Within PBEsol, AuGaSe2 (R-3m) (on the lattice of AuAlSe2) is found to have a density of states within about 0.2 eV of the Fermi level of 0.064 states/eV per atom.
CrNb (Pm-3m) was studied in LDA, where its density of states within about 0.2 eV of the Fermi level equals 0.785 states/eV per atom and its mean Fermi velocity equals 5.957 10⁵ m/s.
S (P42/mnm) was studied in rMGGAC, where its density of states within about 0.2 eV of the Fermi level equals 0.524 states/eV per atom and its mean Fermi velocity equals 5.311 10⁵ m/s.
Within TPSS, VCo (Pm-3m) is found to have a density of states within about 0.2 eV of the Fermi level of 0.708 states/eV per atom, a mean Fermi velocity of 2.905 10⁵ m/s, a spin polarisation near the Fermi level of 70.55 % and a largest spin moment on one atom of 1.345 μB.